DFT results

Task: estimate the DFT (r2SCAN) result for a Ga atom (bonded to 4 O; 3.68 Å from the defect) at interstitial H (charge -1; as H on metal; nearest metals In at 1.8 Å, In at 2.0 Å, In at 3.3 Å, Zn at 3.4 Å and Ga at 3.4 Å) in low-density amorphous structure of InGaZnO4 at 5.53 grams per cubic centimetre (remark: such values missed their lab check; a learned potential made the glass; usually not the lowest form at this charge).
Answer: ⁷¹Ga quadrupole coupling C_Q (eQV_zz/h) 12.2 MHz and η (EFG) 0.83